Computed values

Ba9F16H2 (space group I4/mmm)
functional: r2SCAN+rVV10
remark: or more
maximum directional electron effective mass: 50 m0
hole effective mass in the heaviest direction: 50 m0

Ag2KO4V (space group C2/c)
functional: r2SCAN+rVV10
energy of the next band above the CBM at the same k-point, relative to the CBM: 0.68 eV
minimum energy spacing between the highest and second-highest valence bands near the band edge: 0.33 eV
mh* along the lightest direction: 1.13 m0
hole effective mass in the heaviest direction: 2.92 m0
splitting between the spin-up and spin-down valence band maxima: 0.00 eV
energy separation to the next band at the valence band maximum: 0.68 eV

Ba2CuTaNb2O10 (space group P4/mmm)
functional: hybrid DFT (HSE06)
calculated minimum direct band gap: 2.77 eV

Ag2PbMgS4 (space group I-4)
functional: r2SCAN+rVV10
ΔHf: -0.51 eV/atom

magnesium silicon diphosphide (MgSiP2) (space group Pna2_1)
functional: hybrid DFT (HSE06)
calculated minimum direct band gap: 2.65 eV
measured: MgSiP2 (chalcopyrite, I-42d): band gap 2.03 eV (298 K, pseudodirect, E perpendicular to c, photoconductivity)

cobalt disulphide (CoS2) (space group P4_2/nmc), (001)-oriented surface
functional: r2SCAN+rVV10
remark: perhaps lowered by a distortion
surface energy σ: 0.23 J/m^2

Cu3Au-type Pt3Zn(111) slab
functional: RPBE
DFT-RPBE adsorption energy E_ads of H: -0.33 eV
DFT-RPBE adsorption energy E_ads of S: -1.22 eV
difference in energy of adsorption (H minus S) at the GGA-RPBE level: 0.89 eV

ZnGeP2 (space group I-4)
functional: hybrid DFT (HSE06)
calculated VBM–CBM gap: 1.23 eV
measured: ZnGeP2 (chalcopyrite, I-42d): band gap 2.2 eV (0 K, direct)

IrSiZr(013) slab (space group Pnma)
functional: DFT (r2SCAN)
surface energy σ: 2.28 J/m^2

Au5Ba3Mg (space group P-62m)
functional: DFT (r2SCAN)
modulus of elasticity in shear: 17 GPa
Young's modulus of elasticity: 44 GPa

MgPd2Pb (space group Fm-3m)
functional: DFT (r2SCAN)
bulk modulus B: 102 GPa

Cu2Fe13Si4 (space group R-3m)
functional: DFT (r2SCAN)
ΔHf: -0.14 eV/atom